Simulation summary

rhombohedral BAlNP (space group R3m, #160) was studied in SCAN, where its calculated energy band gap equals 1.1 eV.
Pb4Se3Te (space group C2/m) was studied in HSEsol, where its calculated energy band gap equals 0.7 eV.
monoclinic BiSbAs2SeTe5 (space group Cm, #8) was studied in HSE06@PBE (remark: doubtful: the step to a band edge, which was taken from another method's bands, may not hold here), where its calculated energy band gap equals 0.0 eV.
Within PBE, the (11-20) face of rhombohedral ScTaPd2Sn2 (space group R3m, #160) (6.7 Å thin film) is found to have a calculated energy band gap of 0.0 eV.
rhombohedral ordered In0.5Ga0.5Te (space group R-3m, #166) was studied in vdW-DF-cx, where its calculated energy band gap equals 0.0 eV.
B4 MgO was studied in HSE06, where its calculated energy band gap equals 5.2 eV. In experiments on MgO (Fm-3m), the band gap is 8.0 eV (probably optical gap).
The (11-20) face of rhombohedral Al2O3 (space group R3m, #160) (6.0 Å thin film) was studied in HSE06@PBE, where its calculated energy band gap equals 5.8 eV. Experiment gives bulk Al2O3 (hR10, R-3c) a band gap of 8.7 eV (ceramic, >99% purity).
Within PBE, a (001) slab of TiSi2 (~8 Å thick, outermost Ti replaced by V) is found to have a calculated energy band gap of 0.0 eV.
Within PBEsol, rhombohedral ordered Ga0.5Al0.5BiO3 (space group R3, #146) is found to have a calculated energy band gap of 2.9 eV.
rhombohedral ordered Al0.75In0.25As0.25Sb0.75 (space group R3m, #160) was studied in r2SCAN, where its calculated energy band gap equals 0.9 eV.
HfZrTi4N6 (space group C2/m) was studied in PBEsol, where its calculated energy band gap equals 0.0 eV.
Within LDA, rocksalt YSb is found to have a calculated energy band gap of 0.0 eV.